Computed values

compound	theory	remark	result
gas-phase reaction AlEt2Cl + NH3 → AlEtCl(NH2) + C2H6	ωB97M-V//PBE0-D3(BJ)	not checked against measurements; the barrier from the reactants' complex may be much higher	one-step enthalpic barrier at 298 K, measured from the isolated reactants 14.0 kJ mol⁻¹; Gibbs free energy of activation at 298 K and 1 bar (one step, relative to separated reactants) 60 kJ mol⁻¹; Gibbs free energy of activation at 500 K and 1 bar (one step, relative to separated reactants) 91 kJ mol⁻¹; Gibbs free energy of activation at 700 K and 1 bar (one step, relative to separated reactants) 122 kJ mol⁻¹
protonolysis reaction BBr3(g) + HI(g) → BBr2I(g) + HBr(g)	CCSD(T)//ωB97X-D3(BJ)	the same calculation in ωB97M-V missed its lab check on activation energies; its basis overbinds saddles with such heavy atoms, so the barrier is probably too low	enthalpy barrier at 298 K with respect to the free reactants on the singlet potential energy surface 88.4 kJ mol⁻¹